[WC] ordered Sn0.25Si0.75 (space group P3m1, No. 156), neutral interstitial Si (Si_i), Si-rich case, periodic cell with 48 atoms (remark: doubtful: it includes the strain energy of another functional's geometry): E_form = 1.72 eV
[LDA] RuAg2Zn5 (space group Fmmm, No. 69), neutral missing Ag atom (v_Ag), 32-atom cell, chemical potentials of the pure elements (remark: doubtful: it includes the strain energy of another functional's geometry): E_form = 1.34 eV
[BEEF-vdW] Sc4As3Se (space group Pm-3m, No. 221), neutral interstitial O atom (O_i), 32-atom cell, chemical potentials of the pure elements (remark: doubtful: it includes the strain energy of another functional's geometry): E_form = -2.03 eV
[PBEsol] Tl2PbHfS4 (space group C2/c, No. 15), neutral Pb on the Tl site (Pb_Tl), 32-atom cell, chemical potentials of the pure elements: E_form = 0.91 eV
[rev-vdW-DF2] TiSnS4 (space group P3m1), neutral Sn vacancy (site 2 of 2), 36-atom cell, from the pure elements (remark: doubtful): E_form = 5.47 eV
[PET-OMat-S (machine-learned potential)] TiZr2TaSe8 (space group C2/m), neutral Se vacancy (site 4 of 4), 24-atom cell, from the pure elements (remark: doubtful: it includes the strain energy of another functional's geometry): E_form = 2.97 eV
[optB88-vdW] Y3GaO (space group Pm-3m), neutral Ga-on-Y antisite, 40-atom cell, from the pure elements (remark: doubtful: it includes the strain energy of another functional's geometry): E_form = 1.24 eV
[PBEsol] Mg3AlB8 (space group P6/mmm), neutral B-on-Al antisite, 48-atom cell, from the pure elements: E_form = 3.06 eV
[PBEsol] Ga2Al3PAs4 (space group Imm2, No. 44), neutral Al on the Ga site (Al_Ga) (next to 4 As), 30-atom cell, chemical potentials of the pure elements: E_form = -0.25 eV
[PET-OMat-S (machine-learned potential)] Ga4Al2N5P (space group Cm, No. 8), neutral missing N atom (v_N) (site 4 of 5), 36-atom cell, chemical potentials of the pure elements: E_form = 3.08 eV
[SevenNet-l3i5 (machine-learned potential)] AuAgF6 (space group P312, No. 149), neutral interstitial Ag (Ag_i), 24-atom cell, chemical potentials of the pure elements: E_form = -1.27 eV
[HSE06] ordered GaAs0.625Sb0.375 (space group Pmm2, No. 25), neutral missing Ga atom (v_Ga) (site 3 of 6), 32-atom cell, chemical potentials of the pure elements (remark: doubtful: it includes the strain energy of another functional's geometry): E_form = 3.71 eV
[r2SCAN] Mn5FeNi4 (space group P4/m), neutral Fe-on-Mn antisite (8-fold site), 30-atom cell, from the pure elements: E_form = 0.63 eV
[WC] LaAuGa5 (space group P4/mmm), neutral La-on-Ga antisite (12-fold site), 28-atom cell, from the pure elements (remark: doubtful: it includes the strain energy of another functional's geometry): E_form = -1.53 eV
[PBEsol] Ca2AuGa (space group P4/mmm), neutral Au-on-Ca antisite, 32-atom cell, from the pure elements: E_form = 0.41 eV
[LDA] GaAl6P4As3 (space group R3m), neutral Al-on-As antisite (site 1 of 3), 42-atom cell, from the pure elements (remark: doubtful: it includes the strain energy of another functional's geometry): E_form = 3.61 eV
[OFR2] Ag2SnSb (space group P2_1/m, No. 11), neutral missing Sn atom (v_Sn), 32-atom cell, chemical potentials of the pure elements (remark: doubtful: it includes the strain energy of another functional's geometry): E_form = 0.74 eV
[r2SCAN] BaThP2O8 (space group C2/c, No. 15), neutral missing Th atom (v_Th), 48-atom cell, chemical potentials of the pure elements: E_form = 19.90 eV
[r2SCAN] AlB2P3 (space group P3m1), neutral Al-on-P antisite (site 4 of 6), 36-atom cell, from the pure elements: E_form = 2.51 eV
[PET-OMat-S (machine-learned potential)] YRh2Sn (space group P4/mmm, No. 123), neutral Rh on the Y site (Rh_Y), 32-atom cell, chemical potentials of the pure elements: E_form = 2.60 eV
[PET-OMat-S (machine-learned potential)] ScPt3Ga3 (space group R-3, No. 148), neutral interstitial Pt (Pt_i), 28-atom cell, chemical potentials of the pure elements: E_form = 0.62 eV
[PET-OMat-S (machine-learned potential)] MgHfPt2Bi2 (space group Fdd2, No. 43), neutral interstitial Hf (Hf_i), 24-atom cell, chemical potentials of the pure elements: E_form = 2.14 eV
[LDA] ZnBr2 (zinc dibromide), neutral missing Zn atom (v_Zn) in a sheet, Zn-rich case, periodic cell with 36 atoms (remark: doubtful: it includes the strain energy of another functional's geometry): E_form = 4.47 eV
[SCAN] Ti4P3 (space group I-43d, No. 220), neutral interstitial Ti (Ti_i), P-rich case, periodic cell with 28 atoms (remark: doubtful: it includes the strain energy of another functional's geometry): E_form = 6.31 eV
[r2SCAN+SOC] YPd2Sn (space group P6_3/mmc, No. 194), neutral interstitial Pd (Pd_i), 32-atom cell, chemical potentials of the pure elements (remark: doubtful: it includes the strain energy of another functional's geometry): E_form = -0.15 eV
[PET-OMat-S (machine-learned potential)] Zr5AgSn3 (space group P6_3/mcm, No. 193), neutral missing Ag atom (v_Ag), 36-atom cell, chemical potentials of the pure elements: E_form = 0.44 eV
[HSE06] HfTa3C2As2 (space group P3m1, No. 156), neutral missing C atom (v_C) (next to 6 Ta), 32-atom cell, chemical potentials of the pure elements (remark: doubtful: it includes the strain energy of another functional's geometry): E_form = 2.23 eV
[r2SCAN+SOC] Rb2KCu3As2 (space group R-3m), neutral Rb interstitial, 32-atom cell, from the pure elements: E_form = 2.18 eV
[r2SCAN] Sc6BiO12 (space group R-3, No. 148), neutral interstitial Ar atom (Ar_i), 38-atom cell, chemical potentials of the pure elements (remark: doubtful: it includes the strain energy of another functional's geometry): E_form = 3.61 eV
[r2SCAN] Rb2P3 (space group Fmmm), neutral F interstitial, 30-atom cell, P-rich: E_form = -3.24 eV
[r2SCAN] Nb10Mo (space group C2/m, No. 12), neutral missing Nb atom (v_Nb) (site 4 of 5), Nb-rich case, periodic cell with 33 atoms: E_form = 3.31 eV
[PBEsol] RuIr3Co3 (space group P6_3/m, No. 176), neutral missing Ru atom (v_Ru), 28-atom cell, chemical potentials of the pure elements: E_form = 1.98 eV